Computed values

titanium vanadium beryllium germanide Ti$_{47}$VBeGe$_{47}$ (space group Pm, #6) | r²SCAN | V/N: 15.8 A^3/atom
Cs3Li2CuTe3 (space group Cmme) | r²SCAN+rVV10 | V/N: 35.4 A^3/atom